Computed values

According to r2SCAN, BaLaCu10 [Pmmm, #47] has an electronic density of states at the Fermi level N(EF) of 0.48 per eV per atom.